Calculated properties

[r2SCAN meta-GGA] Rb3As2 (C2/c): lattice constant a = 9.076 Å, lattice constant b = 9.284 Å, lattice constant c = 9.118 Å, density = 3.644 g/cm³, mean distance to the nearest neighbour = 3.085 Å, β of the conventional cell = 105.5 °
[r2SCAN meta-GGA] TaZnAl2 (P4/mmm, #123), Mo replacing Ta (MoTa), site fraction 1/8: lattice constant a = 3.970 Å, lattice constant c = 3.846 Å, mean distance from the doped site to its 12 nearest neighbours = 2.764 Å, change in volume per atom = -0.576 %
[r2SCAN meta-GGA] SrRuNiSi2 (I-4m2, #119), Pd replacing Ni (PdNi), site fraction 1/5: lattice constant a = 4.044 Å, lattice constant c = 10.77 Å, mean distance from the doped site to its 4 nearest neighbours = 2.423 Å, change in volume per atom = 0.779 %
[HSE06 hybrid DFT] MgHg2Zn2Se5 (I-4m2, #119): lattice constant a = 4.193 Å, lattice constant c = 29.80 Å